Calculated properties

Bi1 Cr2 Gd1 O8 (Imm2) was studied in r2SCAN+U, where its formation energy from the elements equals -2.19 eV atom⁻¹.
BeCN2 (I-4m2) was studied in r2SCAN+rVV10, where its formation energy from the elements equals -0.57 eV atom⁻¹.
Ca$_3$TeO$_6$ (tricalcium tellurate) (R$\bar{3}$) was studied in r2SCAN+rVV10, where its formation energy from the elements equals -2.69 eV atom⁻¹.
Au2 Ba3 (R$\bar{3}$) was studied in r²SCAN, where its formation energy from the elements equals -0.66 eV atom⁻¹.
Within r2SCANh, Al27 As17 Bi1 Cu9 Se18 (Pmm2) is found to have a formation energy from the elements of -0.70 eV atom⁻¹.
Within r²SCAN, ordered Hf$_{1.5}$Zr$_{0.5}$C (R$\bar{3}$m) is found to have a formation energy from the elements of -0.77 eV atom⁻¹.
CsCl-type LaCd (Pm-3m) was studied in r²SCAN, where its formation energy from the elements equals -0.37 eV atom⁻¹.
Within GGA-PBEsol, C1 Fe2 Ga1 Y1 (Cmcm) is found to have a formation energy from the elements of -0.35 eV atom⁻¹.
LiCoGe (P4/nmm) was studied in r²SCAN, where its formation energy from the elements equals -0.23 eV atom⁻¹.
H18 N6 S7 Sb4 Zn1 (P$\bar{1}$) was studied in r2SCAN+D4, where its formation energy from the elements equals -0.40 eV atom⁻¹.
Within r²SCAN, barite-type barium beryllium fluoride is found to have a formation energy from the elements of -3.94 eV atom⁻¹.
As1 Te2 Zr2 (R$\bar{3}$m) was studied in r2SCAN+D4, where its formation energy from the elements equals -1.19 eV atom⁻¹.
Within r²SCAN, Rh1 Ta5 (Cmmm) is found to have a formation energy from the elements of -0.23 eV atom⁻¹.
Within HSE, Cu2 Ga2 S3 Se1 (C2) is found to have a formation energy from the elements of -0.70 eV atom⁻¹.
epsilon-HfH2 (I4/mmm) was studied in r²SCAN, where its formation energy from the elements equals -0.53 eV atom⁻¹. Measurements on it find a formation enthalpy of -132 kJ/mol.
Ag2 Hg2 O12 Te3 (P2$_1$/c) was studied in HSE, where its formation energy from the elements equals -0.66 eV atom⁻¹.
Sb1 Se3 Y1 (Pnma) was studied in r2SCAN+rVV10, where its formation energy from the elements equals -1.19 eV atom⁻¹.
Within r²SCAN, C18 Ga17 Nb36 Zn1 (P$\bar{6}$m2) is found to have a formation energy from the elements of -0.60 eV atom⁻¹.
B19 MoIr (Pmma) was studied in r²SCAN, where its formation energy from the elements equals -0.34 eV atom⁻¹.
Within r²SCAN, Ag4 Ba1 Ga2 (I4/mmm) is found to have a formation energy from the elements of -0.12 eV atom⁻¹.
Within r²SCAN, Ac1 Al1 Pt1 (P2$_1$3) is found to have a formation energy from the elements of -1.12 eV atom⁻¹.
CdSiAsP (I212121) was studied in r²SCAN, where its formation energy from the elements equals -0.24 eV atom⁻¹.
Within r²SCAN, Nb1 Ta1 Ti1 (Fmm2) is found to have a formation energy from the elements of 0.04 eV atom⁻¹.
Within r2SCANh, O32 Ti15 W1 (P$\bar{4}$m2) is found to have a formation energy from the elements of -3.27 eV atom⁻¹.